First-principles data

At the r2SCAN meta-GGA level, ZrTiNi2Cu2Al2 [P-4m2] shows an EFG tensor eigenvalue Vzz for Zr of -1.49 ×10²¹ V/m², a (Vxx − Vyy)/Vzz at the Zr site of 0.00, an absolute value of eQV_zz/h at the zirconium nucleus of 6.35 MHz, a max. NQR freq. (Zr) of 1.90 MHz, an EFG tensor eigenvalue Vzz for Ti of 1.10 ×10²¹ V/m² and a (Vxx − Vyy)/Vzz at the Ti site of 0.00.
At the r2SCAN meta-GGA level, MgPt2Zn2 [P4/mbm] shows an EFG tensor eigenvalue Vzz for Mg of 0.88 ×10²¹ V/m², a (Vxx − Vyy)/Vzz at the Mg site of 0.00, an absolute value of eQV_zz/h at the magnesium nucleus of 4.23 MHz, a max. NQR freq. (Mg) of 1.27 MHz, an EFG tensor eigenvalue Vzz for Zn of -3.68 ×10²¹ V/m² and a (Vxx − Vyy)/Vzz at the Zn site of 0.19.
According to r2SCAN meta-GGA, Y4O [Pm-3m] has an EFG tensor eigenvalue Vzz for O of -1.13 ×10²¹ V/m², a (Vxx − Vyy)/Vzz at the O site of 0.00, an absolute value of eQV_zz/h at the oxygen nucleus of 0.697 MHz and a max. NQR freq. (O) of 0.209 MHz.
According to r2SCAN meta-GGA, Pr5Sn3 [P63/mcm] has an EFG tensor eigenvalue Vzz for Sn of 11.4 ×10²¹ V/m² and a (Vxx − Vyy)/Vzz at the Sn site of 0.11.
According to r2SCAN meta-GGA, CsSnSbF6 [P3] has an EFG tensor eigenvalue Vzz for Sb of -35.4 ×10²¹ V/m², a (Vxx − Vyy)/Vzz at the Sb site of 0.00, an absolute value of eQV_zz/h at the antimony nucleus of 465 MHz and a max. NQR freq. (Sb) of 139 MHz.
According to r2SCAN meta-GGA, La2Pd3Ga4Si [P-4m2] has an EFG tensor eigenvalue Vzz for La of 6.13 ×10²¹ V/m², a (Vxx − Vyy)/Vzz at the La site of 0.85, an absolute value of eQV_zz/h at the lanthanum nucleus of 30.5 MHz, a max. NQR freq. (La) of 6.03 MHz, an EFG tensor eigenvalue Vzz for Si of -3.90 ×10²¹ V/m² and a (Vxx − Vyy)/Vzz at the Si site of 0.00.
At the r2SCAN meta-GGA level, ScPtP [P-6m2] shows an EFG tensor eigenvalue Vzz for Sc of 0.57 ×10²¹ V/m², a (Vxx − Vyy)/Vzz at the Sc site of 0.00, an absolute value of eQV_zz/h at the scandium nucleus of 3.04 MHz, a max. NQR freq. (Sc) of 0.652 MHz, an EFG tensor eigenvalue Vzz for P of -3.01 ×10²¹ V/m² and a (Vxx − Vyy)/Vzz at the P site of 0.00.
At the r2SCAN meta-GGA level, Ti5CrIr4 [P4/mmm] shows an EFG tensor eigenvalue Vzz for Cr of 3.76 ×10²¹ V/m², a (Vxx − Vyy)/Vzz at the Cr site of 0.00, an absolute value of eQV_zz/h at the chromium nucleus of 13.6 MHz and a max. NQR freq. (Cr) of 6.82 MHz.
At the r2SCAN meta-GGA level, NaSn2(AsO4)3 [R-3c] shows an EFG tensor eigenvalue Vzz for Na of -0.91 ×10²¹ V/m², a (Vxx − Vyy)/Vzz at the Na site of 0.00, an absolute value of eQV_zz/h at the sodium nucleus of 2.30 MHz, a max. NQR freq. (Na) of 1.15 MHz, an EFG tensor eigenvalue Vzz for Sn of 0.076 ×10²¹ V/m² and a (Vxx − Vyy)/Vzz at the Sn site of 0.00.
At the r2SCAN+rVV10 level, C9H13Cl2N3O4PtS [P-1] shows an EFG tensor eigenvalue Vzz for S of -8.43 ×10²¹ V/m², a (Vxx − Vyy)/Vzz at the S site of 0.66, an absolute value of eQV_zz/h at the sulfur nucleus of 14.1 MHz and a max. NQR freq. (S) of 7.57 MHz.
According to r2SCAN meta-GGA, AcAg2F6 [C2/m] has an EFG tensor eigenvalue Vzz for Ag of 4.46 ×10²¹ V/m², a (Vxx − Vyy)/Vzz at the Ag site of 0.31, an EFG tensor eigenvalue Vzz for Ac of -9.98 ×10²¹ V/m² and a (Vxx − Vyy)/Vzz at the Ac site of 0.16.
At the r2SCAN+rVV10 level, C10H9Cl2NO3 [P-1] shows an EFG tensor eigenvalue Vzz for N of -7.29 ×10²¹ V/m², a (Vxx − Vyy)/Vzz at the N site of 0.38, an absolute value of eQV_zz/h at the nitrogen nucleus of 3.60 MHz and a max. NQR freq. (N) of 3.04 MHz.
At the r2SCAN+U level, V3Mo(PO4)6 [P1] shows an EFG tensor eigenvalue Vzz for Mo of -13.3 ×10²¹ V/m², a (Vxx − Vyy)/Vzz at the Mo site of 0.27, an absolute value of eQV_zz/h at the molybdenum nucleus of 7.08 MHz and a max. NQR freq. (Mo) of 2.09 MHz.
At the r2SCAN meta-GGA level, Pd2InGe [P21/m] shows an EFG tensor eigenvalue Vzz for Pd of -7.35 ×10²¹ V/m², a (Vxx − Vyy)/Vzz at the Pd site of 0.20, an absolute value of eQV_zz/h at the palladium nucleus of 117 MHz, a max. NQR freq. (Pd) of 34.9 MHz, an EFG tensor eigenvalue Vzz for In of 8.27 ×10²¹ V/m² and a (Vxx − Vyy)/Vzz at the In site of 0.41.
According to r2SCAN meta-GGA, VMoSi [P-62m] has an EFG tensor eigenvalue Vzz for V of -2.41 ×10²¹ V/m², a (Vxx − Vyy)/Vzz at the V site of 0.53, an absolute value of eQV_zz/h at the vanadium nucleus of 3.03 MHz, a max. NQR freq. (V) of 0.631 MHz, an EFG tensor eigenvalue Vzz for Mo of 6.47 ×10²¹ V/m² and a (Vxx − Vyy)/Vzz at the Mo site of 0.12.
At the r2SCAN meta-GGA level, Zr2Ni6Al [P-3m1] shows an EFG tensor eigenvalue Vzz for Zr of 1.64 ×10²¹ V/m², a (Vxx − Vyy)/Vzz at the Zr site of 0.00, an absolute value of eQV_zz/h at the zirconium nucleus of 6.98 MHz, a max. NQR freq. (Zr) of 2.09 MHz, an EFG tensor eigenvalue Vzz for Ni of -2.19 ×10²¹ V/m² and a (Vxx − Vyy)/Vzz at the Ni site of 0.96.
At the r2SCAN meta-GGA level, ScTiCu4ZnAl [P4/mmm] shows an EFG tensor eigenvalue Vzz for Sc of -0.26 ×10²¹ V/m², a (Vxx − Vyy)/Vzz at the Sc site of 0.00, an absolute value of eQV_zz/h at the scandium nucleus of 1.38 MHz, a max. NQR freq. (Sc) of 0.296 MHz, an EFG tensor eigenvalue Vzz for Ti of 0.07 ×10²¹ V/m² and a (Vxx − Vyy)/Vzz at the Ti site of 0.00.
At the r2SCAN meta-GGA level, CsTlZnF6 [Imma] shows an EFG tensor eigenvalue Vzz for Cs of -1.77 ×10²¹ V/m², a (Vxx − Vyy)/Vzz at the Cs site of 0.24, an absolute value of eQV_zz/h at the cesium nucleus of 0.147 MHz, a max. NQR freq. (Cs) of 0.031 MHz, an EFG tensor eigenvalue Vzz for Tl of -14.7 ×10²¹ V/m² and a (Vxx − Vyy)/Vzz at the Tl site of 0.81.
According to r2SCAN meta-GGA, Mg2Ru5SiB2 [P4/mbm] has an EFG tensor eigenvalue Vzz for Mg of -0.61 ×10²¹ V/m², a (Vxx − Vyy)/Vzz at the Mg site of 0.75, an absolute value of eQV_zz/h at the magnesium nucleus of 2.95 MHz, a max. NQR freq. (Mg) of 0.814 MHz, an EFG tensor eigenvalue Vzz for Si of 2.48 ×10²¹ V/m² and a (Vxx − Vyy)/Vzz at the Si site of 0.00.
At the r2SCAN meta-GGA level, SrAg2In2 [Pnma] shows an EFG tensor eigenvalue Vzz for Sr of 1.08 ×10²¹ V/m², a (Vxx − Vyy)/Vzz at the Sr site of 0.43, an absolute value of eQV_zz/h at the strontium nucleus of 7.94 MHz and a max. NQR freq. (Sr) of 1.30 MHz.
According to r2SCAN meta-GGA, Y2W4Zn3C3 [C2/c] has an EFG tensor eigenvalue Vzz for Y of 8.48 ×10²¹ V/m² and a (Vxx − Vyy)/Vzz at the Y site of 0.44.
At the r2SCAN meta-GGA level, cesium hexafluoroosmate(V) [R-3m] shows an EFG tensor eigenvalue Vzz for Cs of 3.92 ×10²¹ V/m², a (Vxx − Vyy)/Vzz at the Cs site of 0.00, an absolute value of eQV_zz/h at the cesium nucleus of 0.325 MHz, a max. NQR freq. (Cs) of 0.070 MHz, an EFG tensor eigenvalue Vzz for F of 13.7 ×10²¹ V/m² and a (Vxx − Vyy)/Vzz at the F site of 0.06.
According to r2SCAN+rVV10, Ba3Ca3As4P2 [P-62m] has an EFG tensor eigenvalue Vzz for Ba of -5.26 ×10²¹ V/m², a (Vxx − Vyy)/Vzz at the Ba site of 0.08, an absolute value of eQV_zz/h at the barium nucleus of 30.0 MHz, a max. NQR freq. (Ba) of 15.0 MHz, an EFG tensor eigenvalue Vzz for Ca of -1.27 ×10²¹ V/m² and a (Vxx − Vyy)/Vzz at the Ca site of 0.52.
At the r2SCAN meta-GGA level, LaCuGa2Al4 [P4/mmm] shows an EFG tensor eigenvalue Vzz for Al of 1.66 ×10²¹ V/m², a (Vxx − Vyy)/Vzz at the Al site of 0.64, an absolute value of eQV_zz/h at the aluminum nucleus of 5.88 MHz and a max. NQR freq. (Al) of 1.65 MHz.